Calculated properties

According to PBEsol, triclinic As3 Cd2 P1 Pb1 Sn1 (P1) (+2% equibiaxial strain in (001)) has a strain energy of 4.145 meV/atom and a direction-averaged in-plane stress σip (positive for tension) of 1.217 GPa.

According to PBEsol, 1T-stannic selenide (P-3m1) has a calculated minimum direct band gap of 0.989 eV. In experiments on SnSe2 (P-3m1), the smallest direct gap is 1.62 eV (CdI2 type, single crystal, 300 K, forbidden direct transitions, optical absorption edge).

At the PBEsol level, tetragonal Co4 Ga1 Pt4 (I4/mmm) shows an electronic density of states near the Fermi level (within about 0.2 eV) of 0.921 states/eV per atom, an electron spin polarization in an energy window around EF of -57.36 %, a GH of 98.67 GPa, a VRH-averaged elastic modulus E of 258.3 GPa, a stiffness matrix element C11 of 332.8 GPa and a stiffness matrix element C12 of 135.3 GPa.

At the revTPSS level, SrGaBO4 (Pnma) shows an orientationally averaged effective hole mass (harmonic average) of 1.905 mₑ.

At the LDA level, tetragonal Hg2 Po1 Te1 (P4/mmm) (+3% axial strain in the [110] direction) shows a frequency of the lowest Γ-point optical mode (negative values denote imaginary frequencies) of 10.70 cm-1.

At the PBEsol level, tetragonal Fe4 Pd4 Pt5 (I4/m) shows a volume per atom of 14.0 Å³/atom.

According to PBEsol, trigonal Ba1 Fe1 O6 Sb1 (P312) (magnetic moments reversed on every other (0001) plane) has a maximum local spin moment of 2.260 μ_B and an energy relative to the ferromagnetically initialized state of -2.98 meV per Fe atom.

According to r²SCAN+D3(BJ), C16H8N2 (P-1) has an orientationally averaged effective hole mass (harmonic average) of 3.014 mₑ.

According to r2SCAN, orthorhombic Mg1 O5 V2 (Cmcm) (-1.2% axial strain in the [001] direction) has a d_max from O to its first coordination shell of 2.031 Å and a mean transverse strain ε_trans of 0.356 %.

At the PET-OMat-S (machine-learned potential) level, cubic La6 Se8 Y1 (Fm-3m) shows an E_f of -2.00 eV/atom.

According to HSE06, orthorhombic Cs2 Ni1 Rh2 S4 (Cmme) (-0.8% equibiaxial strain in (001)) has a volume per atom of 25.5 Å³/atom.

According to HSE06, orthorhombic ordered Sn0.5Ge2.5Pb (Pmm2) (-0.75% axial strain in the [001] direction) has an electronic density of states near the Fermi level (within about 0.2 eV) of 0.085 states/eV per atom.

At the HSE06 level, hexagonal Au2 Mg1 Y1 (P63/mmc) shows a bulk modulus B0 of 89 GPa.

At the MACE-MPA-0 (machine-learned potential) level, rhombohedral Bi2 Li1 Nb1 O6 (R3) shows a stiffness matrix element C44 of 21.61 GPa, a polycrystalline Poisson's ratio ν (Hill average) of 0.288, a vL (polycrystal) of 3.428 km s⁻¹, a vt (polycrystal) of 1.869 km s⁻¹ and a Debye temperature from elastic constants of 256.4 K.

According to HSE06, tetragonal As1 Bi1 La2 (P4/mmm) has an E_f of -1.50 eV/atom.

At the r2SCAN level, tetragonal zirconium monosulfide (P4/nmm) shows an E_f of -1.70 eV/atom.

According to r2SCAN, tetragonal As1 W1 (I41md) (cell parameters taken from TaAs) has an average nearest-neighbor distance ⟨dNN⟩ of 2.616 Å and an average of the 6 shortest interatomic distances from the W site of 2.618 Å.

According to SCAN+rVV10, InGa3N2As2 (P3m1) has an E_f of -0.17 eV/atom.

At the r2SCAN level, trigonal ordered Mg0.5Zn0.5Se0.875Te0.125 (P3m1) shows an electron effective mass of 0.17 mₑ.

At the HSE06 level, tetragonal Ag3 Bi1 Se4 (I-42m) (+1.2% equibiaxial strain in (001)) shows a calculated E_gap of 0.00 eV.

At the r²SCAN+D3(BJ) level, trigonal C2 Nb3 P2 Sc1 (P3m1) (-0.5% axial strain in the [1-100] direction) shows an electronic density of states near the Fermi level (within about 0.2 eV) of 0.222 states/eV per atom.

According to PBEsol, trigonal C1 Nb2 (P-3m1) has an electronic density of states near the Fermi level (within about 0.2 eV) of 0.491 states/eV per atom and a Fermi-surface average of vF of 3.038 10⁵ m/s.

At the MACE-MPA-0 (machine-learned potential) level, monoclinic Ba1 Cu1 Se3 Sn1 (P21/m) (-1% equibiaxial strain in (010)) shows a volume per atom of 28.0 Å³/atom.

At the MACE-MPA-0 (machine-learned potential) level, orthorhombic Li2 Nb1 O3 (Immm) (remark: without LO-TO splitting) shows a highest optical phonon frequency at Γ of 517 cm-1.